DFT-r2SCAN run on Zn2PdLa (space group R3m) finished: theoretical VBM–CBM gap = 0.00 eV